DFT results

## S3Zr (space group Cmcm, No. 63), (1 3 0) surface plane, top layer S, then S (out of ZrS), Zr (out of ZrS), S and S, from the bulk band edges
HSE06 results
EA: 4.40 eV

## InGaN2 (space group Pmc21), N on In's site
DD-RSH-CAM results
(2+/0) charge transition level above the VBM: 1.06 eV
(2+/0) charge transition level below the CBM: 0.67 eV